First-principles data

Compound; Functional; S–T gap (E_triplet − E_singlet) [kJ mol⁻¹]
gaseous Ru(NH2)2Cl2; PBE0-D3(BJ)//ωB97X-D3(BJ); 25.9
gaseous MoOCp(CO)(NO); ωB97M-V//ωB97X-D3(BJ); 34.9